Simulation summary

Compound & Space group & Functional & Absorption cross section per unit volume of a small sphere in water from 400 to 700 nm [μm²/μm³] & Absorption cross section per unit volume of a small sphere in water from 700 to 1350 nm [μm²/μm³] \\
\hline
Y₆Ge₂As₃Te & #12 & r²SCAN+rVV10 & 14 & 9.3 \\
Sr₂Ru₂Ge₂N & #12 & DFT (r2SCAN) & 16 & 7.4 \\